Task: estimate the LAK ΔSCF on r2SCAN geometries result for an In atom (with a share of the trapped electrons; neighbours O at 2.06, 2.14 and 2.17 Å; nearest metal In at 2.84 Å; 1.57 Å from the defect) at an O vacancy holding one H (charge -1; as H on metal; the missing O was bonded to 2 In and 1 Zn; nearest metals In at 1.6 Å, In at 1.8 Å, Zn at 2.2 Å, Zn at 2.6 Å and In at 3.4 Å) in amorphous InGaZnO4 of low density (5.24 g/cm³) (remark: not checked against measurements; a learned potential made the glass; metals trap two of the electrons, and in HSE06 such forms are almost never as stable as charge +1; without the cell's charged background, about 0.2 eV higher per unit of positive charge).
Answer: core-level In 3d binding-energy shift (relative to its element's mean in the defect-free film) -0.48 eV

Task: estimate the LAK ΔSCF on r2SCAN geometries result for an In atom (with a share of the trapped electrons; neighbours O at 2.14, 2.19, 2.31 and 2.33 Å; nearest metal Zn at 2.87 Å; 5.55 Å from the defect) at interstitial H (charge -1; as a hydroxyl; nearest metals Zn at 2.4 Å, Zn at 2.5 Å, In at 2.6 Å, In at 2.6 Å and In at 2.8 Å) in non-crystalline In-Zn oxide of metal composition In:Zn = 1:2 (remark: not checked against measurements; a learned potential made the glass; it may ionize in a larger cell; metals trap two of the electrons, and in HSE06 such forms are almost never as stable as charge +1; includes a lasting rearrangement of the glass; without the cell's charged background, about 0.2 eV higher per unit of positive charge).
Answer: core-level In 3d binding-energy shift (relative to its element's mean in the defect-free film) -0.48 eV

Task: estimate the HSE06 ΔSCF on r2SCAN geometries result for an In atom (neighbours O at 2.09, 2.11, 2.18, 2.26 and 2.47 Å; H at 1.83 Å; nearest metal In at 3.09 Å; 1.83 Å from the defect) at an O vacancy holding two H (charge 0; as two H on metals; the missing O was bonded to 4 In; nearest metals In at 1.8 Å, In at 2.4 Å, In at 2.5 Å, In at 3.1 Å and In at 3.7 Å) in amorphous-phase In<sub>2</sub>O<sub>3</sub> (remark: not checked against measurements; a learned potential made the glass).
Answer: core-level In 3d binding-energy shift (relative to its element's mean in the defect-free film) -0.07 eV

Task: estimate the LAK ΔSCF on r2SCAN geometries result for an In atom (neighbours O at 2.01, 2.08, 2.23 and 2.31 Å; H at 1.84 Å; nearest metal Ga at 3.10 Å; 1.84 Å from the defect) at an O vacancy holding two H (charge +2; as one H on metal and a hydroxyl; the missing O was bonded to 3 In; nearest metals In at 2.0 Å, In at 2.2 Å, In at 2.2 Å, Ga at 3.0 Å and Zn at 3.1 Å) in amorphous In-Ga-Zn-O (In:Ga:Zn = 4:2:3) (remark: not checked against measurements; a learned potential made the glass; without the cell's charged background, about 0.2 eV higher per unit of positive charge).
Answer: core-level In 3d binding-energy shift (relative to its element's mean in the defect-free film) 0.41 eV

Q: What does r2SCAN ΔSCF on HSE06 geometries give for an In atom (bonded to 3 O at 2.05 to 2.37 Å and 2 P at 2.61 to 2.82 Å; 0.2 Å into the InP from the interface) in a stack of Al2O3 on In-terminated InP(001) (remark: atoms' shifts narrowly missed their lab check; one small model of the interface)?
A: The core-level In 3d binding-energy shift (relative to the mean line inside the InP) is 0.34 eV.

Q: What does LAK ΔSCF on r2SCAN geometries give for an In atom (with a share of the trapped electrons; neighbours O at 2.08, 2.13 and 2.26 Å; nearest metal Ga at 2.59 Å; 3.59 Å from the defect) at interstitial H (charge -1; as a hydroxyl; nearest metals In at 2.6 Å, In at 2.7 Å, Ga at 2.9 Å, Ga at 3.0 Å and Ga at 3.2 Å) in non-crystalline In-Ga oxide of metal composition In:Ga = 1:2 (remark: not checked against measurements; a learned potential made the glass; metals trap two of the electrons, and in HSE06 such forms are almost never as stable as charge +1; includes a lasting rearrangement of the glass; without the cell's charged background, about 0.2 eV higher per unit of positive charge)?
A: The core-level In 3d binding-energy shift (relative to its element's mean in the defect-free film) is -0.76 eV.

Task: estimate the r2SCAN ΔSCF result for a random atom in amorphous In-Ga-Zn-O (In:Ga:Zn = 2:3:1) (in the absence of defects) (remark: not checked against measurements; a learned potential made the glass).
Answer: core-level In 3d binding-energy shift (relative to its element's mean in the defect-free film, highest of 4 sites) 0.14 eV, scatter (1σ) of the core-level In 3d binding-energy shift (over 4 sites) 0.36 eV, core-level O 1s binding-energy shift (relative to its element's mean in the defect-free film, mean over 16 sites) 0.05 eV, core-level O 1s binding-energy shift (relative to its element's mean in the defect-free film, lowest of 16 sites) -0.72 eV, core-level O 1s binding-energy shift (relative to its element's mean in the defect-free film, highest of 16 sites) 0.65 eV and scatter (1σ) of the core-level O 1s binding-energy shift (over 16 sites) 0.41 eV

Q: What does r2SCAN ΔSCF on HSE06 geometries give for an In atom (bonded to 4 O at 2.03 to 2.17 Å; 4.4 Å into the amorphous In3GaZn2O8 from the interface) in a stack of amorphous Al2O3 on amorphous In3GaZn2O8 (remark: atoms' shifts narrowly missed their lab check; one small model of the interface)?
A: The core-level In 3d binding-energy shift (relative to the mean line inside the amorphous In3GaZn2O8) is 0.59 eV.

Q: What does r2SCAN ΔSCF give for a metal with a share of the trapped electrons at an O vacancy holding one H (charge -1; with two electrons trapped on metals) in amorphous In-Ga-Zn-O (In:Ga:Zn = 5:1:6) (remark: not checked against measurements; a learned potential made the glass; without the cell's charged background, about 0.2 eV higher per unit of positive charge; most sites may ionize in a larger cell; some sites aren't minima in HSE06; some sites include a lasting rearrangement of the glass; most sites are probably less stable than at charge +1)?
A: The core-level In 3d binding-energy shift (relative to its element's mean in the defect-free film, mean over 14 sites where that is In) is -0.35 eV, the core-level In 3d binding-energy shift (relative to its element's mean in the defect-free film, lowest of 14 sites where that is In) is -0.71 eV, the core-level In 3d binding-energy shift (relative to its element's mean in the defect-free film, highest of 14 sites where that is In) is -0.05 eV, the core-level In 3d binding-energy shift (relative to its element's mean in the defect-free film, mean over the 4 sites where it's bonded to 3 O) is -0.27 eV, the core-level In 3d binding-energy shift (relative to its element's mean in the defect-free film, mean over the 4 sites where it's bonded to 3 O and 1 H) is -0.36 eV and the core-level In 3d binding-energy shift (relative to its element's mean in the defect-free film, mean over the 5 sites where it's bonded to 4 O) is -0.36 eV.

Task: estimate the HSE06 ΔSCF on r2SCAN geometries result for an In atom (neighbours O at 2.07, 2.10, 2.15, 2.19 and 2.40 Å; nearest metal Zn at 3.31 Å; 3.0 Å from the defect) at interstitial H (charge +1; as a hydroxyl; nearest metals Zn at 2.3 Å, Zn at 2.3 Å, In at 2.6 Å, Ga at 2.8 Å and In at 3.0 Å) in amorphous In-Ga-Zn oxide (In:Ga:Zn = 2:1:1) (remark: not checked against measurements; a learned potential made the glass; without the cell's charged background, about 0.2 eV higher per unit of positive charge).
Answer: core-level In 3d binding-energy shift (relative to its element's mean in the defect-free film) 0.69 eV

Q: What does HSE06 ΔSCF on r2SCAN geometries give for an In atom (neighbours O at 2.10, 2.10, 2.15 and 2.19 Å; H at 1.87 Å; nearest metal Zn at 2.92 Å; 1.87 Å from the defect) at interstitial H (charge -1; as H on metal; nearest metals In at 1.9 Å, In at 2.0 Å, In at 2.2 Å, In at 3.2 Å and Zn at 3.3 Å) in non-crystalline In-Zn oxide of metal composition In:Zn = 5:1 (remark: not checked against measurements; a learned potential made the glass; usually not the lowest form at this charge; without the cell's charged background, about 0.2 eV higher per unit of positive charge)?
A: The core-level In 3d binding-energy shift (relative to its element's mean in the defect-free film) is 0.21 eV.

Task: estimate the HSE06 ΔSCF result for an In atom (bonded to 6 O at 2.15 to 2.49 Å; 3.1 Å from the defect's centre; 0.7 Å into the amorphous InGaZn4O7 from the interface) at an O vacancy with added 2 F (charge 0; 0.9 Å into the amorphous Al2O3 from the interface) in a stack of amorphous Al2O3 on amorphous InGaZn4O7 (remark: atoms' shifts narrowly missed their lab check; one small model of the interface).
Answer: core-level In 3d binding-energy shift (relative to the mean line inside the amorphous InGaZn4O7 without the defect) 0.65 eV

Task: estimate the r2SCAN ΔSCF result for an In atom (neighbours O at 2.03, 2.08, 2.12, 2.33 and 2.36 Å; nearest metal In at 3.28 Å) in amorphous In-Ga-Zn oxide (In:Ga:Zn = 3:2:1) (defect-free, quenched sample 1) (remark: not checked against measurements; a learned potential made the glass).
Answer: core-level In 3d binding-energy shift (relative to its element's mean in the defect-free film) 0.28 eV

Task: estimate the HSE06 ΔSCF on r2SCAN geometries result for an In atom (with a share of the trapped electrons; neighbours O at 2.06, 2.27, 2.27 and 2.65 Å; nearest metal Ga at 2.91 Å; 3.59 Å from the defect) at interstitial H (charge -1; as a hydroxyl; nearest metals Ga at 2.4 Å, Zn at 2.7 Å, Ga at 2.8 Å, Zn at 2.8 Å and Zn at 3.0 Å) in amorphous In-Ga-Zn oxide (In:Ga:Zn = 3:1:1) (remark: not checked against measurements; a learned potential made the glass; it may ionize in a larger cell; metals trap two of the electrons, and in HSE06 such forms are almost never as stable as charge +1; includes a lasting rearrangement of the glass; without the cell's charged background, about 0.2 eV higher per unit of positive charge).
Answer: core-level In 3d binding-energy shift (relative to its element's mean in the defect-free film) -0.88 eV

Task: estimate the r2SCAN ΔSCF result for an In atom (with a share of the trapped electrons; neighbours O at 2.23, 2.26, 2.33 and 2.43 Å; nearest metal Zn at 2.97 Å; 3.5 Å from the defect) at interstitial H (charge -1; as a hydroxyl; nearest metals Zn at 2.5 Å, Zn at 2.6 Å, In at 2.7 Å, Ga at 3.0 Å and Zn at 3.0 Å) in amorphous In-Ga-Zn oxide (In:Ga:Zn = 1:3:6) (remark: not checked against measurements; a learned potential made the glass; it may ionize in a larger cell; metals trap two of the electrons, and in HSE06 such forms are almost never as stable as charge +1; includes a lasting rearrangement of the glass; without the cell's charged background, about 0.2 eV higher per unit of positive charge).
Answer: core-level In 3d binding-energy shift (relative to its element's mean in the defect-free film) -1.02 eV

Task: estimate the LAK ΔSCF on r2SCAN geometries result for an In atom (with a share of the trapped electrons; neighbours O at 2.07, 2.14 and 2.15 Å; nearest metal In at 2.87 Å; 1.81 Å from the defect) at an O vacancy (charge 0; the missing O was bonded to 4 In; nearest metals In at 1.8 Å, In at 2.2 Å, In at 2.3 Å, In at 2.4 Å and Ga at 3.6 Å) in non-crystalline In-Ga oxide of metal composition In:Ga = 3:1 (remark: not checked against measurements; a learned potential made the glass).
Answer: core-level In 3d binding-energy shift (relative to its element's mean in the defect-free film) -0.36 eV